First-principles data

RbLiCuAs (P21/m) (+1% biaxial strain in the (001) plane) was studied in HSE, where its calculated smallest direct gap equals 1.690 eV, its energy relative to the unstrained cell equals 0.732 meV/atom and its mean in-plane stress, positive in tension equals 0.451 GPa.
Within GGA-PBEsol, MgSe4Sn2Sr (No. 65) is found to have a volume of 26 Å³ per atom.
AgAlPdZn (No. 215) was studied in GGA-PBEsol, where its volume equals 15 Å³ per atom.
Within BEEF-vdW, Co5CrCu2 (No. 139) (remark: doubtful) is found to have a formation energy of 0.1 eV per atom.
Within DFT-LDA, Hg2Pb3SnS6 (P3m1) (remark: doubtful: the gap is so narrow that the bands may be crossed or inverted) is found to have a calculated band gap of 0.1 eV.
Within evGW@r²SCAN, O11Sc2Si4 (No. 2) is found to have a calculated smallest direct gap of 8.286 eV.
KO3Ru (No. 148) (+4.5% (0001) biaxial strain, out-of-plane dimension fixed) was studied in r²SCAN (remark: doubtful), where its energy relative to the unstrained cell equals 52.48 meV/atom.
Al3Co4Ti (No. 123) (+2.4% equibiaxial strain in (110)) was studied in r²SCAN, where its volume equals 12 Å³ per atom.
FeNi3Pd3Pt (No. 25) was studied in r²SCAN, where its lattice constant a equals 3.717 Å, its lattice constant b equals 3.803 Å, its lattice constant c equals 7.451 Å, its density equals 11.77 g/cm³ and its mean distance to the nearest neighbour equals 2.584 Å.
Ca2Fe3O8Sc (No. 8) (in the unit cell of Ca2ScIn3O8) was studied in GGA-PBEsol, where its density of states within about 0.4 eV of the Fermi level equals 0.455 states/eV per atom, its spin polarisation near the Fermi level equals -41.10 % and its largest spin moment on one atom equals 3.804 μB.
Within vdW-DF-cx, C7H4NiO2S7 (No. 15) (at 4 GPa) is found to have an electron effective mass of 1.82 electron masses.
Within GGA-PBEsol, manganese hexafluorotitanate (No. 225) (-1.5% (111) biaxial strain, out-of-plane dimension fixed) (remark: doubtful) is found to have an electron effective mass of 2.37 electron masses.
Within SevenNet-0 (machine-learned potential), CdISbSe2 (No. 12) is found to have a formation energy of -0.5 eV per atom.
Within r²SCAN, BaSrGa2 (C2) is found to have a volume of 37 Å³ per atom.
Within HSE, AuBr6Ta (No. 148) (at 2 GPa) (remark: doubtful) is found to have a hole mass (harmonic mean over directions) of 0.629 m_e.
Within HSE, LiS (P63/mmc) (+3% biaxial strain in the (0001) plane) is found to have a lattice constant a of 4.081 Å, a lattice constant c of 9.541 Å, a density of 1.882 g/cm³, a mean distance to the nearest neighbour of 2.383 Å, a shortest distance from Li to its first shell of neighbours of 2.584 Å and a longest distance from Li to its first shell of neighbours of 2.703 Å.
Within DFT-LDA, CsPb2F5 (I4/mmm) is found to have a lowest optical phonon at the zone centre (negative if imaginary) of 47.91 cm⁻¹.
C3Nb2Ta2Ti2 (No. 12) was studied in GGA-PBEsol, where its formation energy equals -0.6 eV per atom.
Ir2RhCo4Ni (P4/mmm) was studied in GGA-PBEsol (remark: without LO-TO splitting), where its highest zone-center phonon equals 267 cm⁻¹.
Within HSE, C2N2TiW3 (No. 156) (in the unit cell of CrW3C2N2) is found to have a density of states within about 0.2 eV of the Fermi level of 0.201 states/eV per atom, a spin polarisation near the Fermi level of -2.89 % and a largest spin moment on one atom of 0.497 μB.
BrCl3Cs2Ge (No. 107) was studied in WC, where its volume equals 33 Å³ per atom.
Within SevenNet-l3i5 (machine-learned potential), CdLi2S2Se2Si (No. 7) is found to have a formation energy of -0.9 eV per atom.
Al4GdO12Y3 (No. 6) was studied in HISS, where its electron effective mass equals 2.23 electron masses.
Within r²SCAN, Cd2HgMg3Se6 (No. 156) (at 8 GPa) is found to have a volume of 24 Å³ per atom.
Within HSE, Bi3MoPRe (No. 8) is found to have a calculated band gap of 0.0 eV.
CrRu3 (Pm-3m) was studied in MS-PBEl, where its density of states within about 0.2 eV of the Fermi level equals 0.978 states/eV per atom and its mean Fermi velocity equals 4.586 10⁵ m/s.
Within MACE-MPA-0 (machine-learned potential), GaNi4SbZr2 (No. 164) ([1-100] axis strained uniaxially by -1%) is found to have a volume of 15 Å³ per atom.
LiO3Ru (No. 148) was studied in GGA-PBEsol, where its formation energy equals -1.4 eV per atom.
Within GGA-PBEsol, Al4As5BiIn2 (No. 156) (-2.25% equibiaxial strain in (0001)) is found to have an energy relative to the unstrained cell of 10.99 meV/atom and a mean in-plane stress, positive in tension of -2.997 GPa.
Cu4GeSiZr3 (No. 174) was studied in r²SCAN, where its density equals 7.428 g/cm³, its mean distance to the nearest neighbour equals 2.510 Å, its lattice constant a equals 6.371 Å, its lattice constant c equals 3.998 Å and its mean distance from the Zr site to its 15 nearest neighbours equals 3.010 Å.
W3NbSe8 (P-6m2) was studied in r²SCAN+D3(BJ), where its density equals 8.458 g/cm³, its mean distance to the nearest neighbour equals 2.546 Å, its lattice constant a equals 3.337 Å, its lattice constant c equals 25.97 Å and its mean distance from the Nb site to its 6 nearest neighbours equals 2.571 Å.
RuSeTeTi6 (No. 190) was studied in optB86b-vdW, where its density of states within about 0.4 eV of the Fermi level equals 0.980 states/eV per atom.